First-principles data

## Cu₃Nb(PO₄)₄ (#6)
r2SCAN meta-GGA results
energy of formation: -1.94 eV per atom

## Ag2NiScF7 (Imm2)
r2SCAN+U results
net moment: 0.00 μB per atom

## Zn(N₃)₂ (#14)
r2SCAN+rVV10 results
electron mass (along a): 2.1 m_e
electron mass (normal to the ab plane): 16 m_e

## InSiTe3 (P-31m)
HSE06 hybrid DFT results
theoretical least direct gap: 1.26 eV
theoretical band gap with spin-orbit coupling: 0.81 eV
theoretical least direct gap with spin-orbit coupling: 1.19 eV

## AgAsO₂ (#5)
r2SCAN meta-GGA results
mean Bader basin volume (Ag): 22.3 Å³
mean Bader basin volume (As): 14.0 Å³
mean Bader basin volume (O): 14.8 Å³

## Ba₃Ga₂Se₆ (#15)
r2SCAN+rVV10 results
nearest neighbours (Ga–Se): 2.37 Å
nearest neighbours (Ba–Se): 3.23 Å

## CuAgZn (#12)
r2SCAN meta-GGA results
mean Bader charge (Cu): -0.04 e
mean Bader charge (Ag): -0.21 e
mean Bader charge (Zn): 0.25 e

## Na₂B₂₉ (#44)
r2SCAN meta-GGA results
elastic constant (C44): 114 GPa
elastic constant (C55): 178 GPa
elastic constant (C66): 78.6 GPa

## KHgPd₂F₈ (#2)
HSE06 hybrid DFT results
sizes of the largest moments within atomic spheres (Pd): 0.31 μB

## AuCrO₂ (#166)
r2SCAN+U results
mean Bader charge (Au): 0.45 e
mean Bader charge (Cr): 1.86 e
mean Bader charge (O): -1.15 e

## NdMoReO₈ (#14)
r2SCAN meta-GGA results
elastic constant (C46): -4.9 GPa

## Rb₄SnSiS₆ (#8)
r2SCAN+rVV10 results
mean Bader charge (Rb): 0.83 e
mean Bader charge (Sn): 1.55 e
mean Bader charge (Si): 2.66 e
mean Bader charge (S): -1.26 e